kurnakovite (MgB3O3(OH)5·5H2O): theory against experiment

Density: experiment: 1.86 g/cm³ (kurnakovite); 1.8 g/cm³ (kurnakovite); 1.855 g/cm³ (kurnakovite, calculated from X-ray cell) | calculated: r2SCAN+rVV10 1.94 g/cm³; derived from the RPA on the volume (on r2SCAN's orbitals) 1.865 g/cm³